DFT results

Calculations on the (0001) surface plane of La3 Sb5 Zr1 (#193) (terminated by half a layer of ZrSb2, with La3Sb3 beneath) with r2SCAN+rVV10 yield an outer atoms move out from slab middle (Zr) of -0.22 Å and an outer atoms move out from slab middle (Sb) of -0.27 Å.

Calculations on the (100) surface plane of Ni2 Sn1 Ti1 (#225) (terminated by half a layer of Ni, with TiSn beneath) with DFT-r2SCAN yield an outer atoms move out from slab middle (Ni) of -0.31 Å.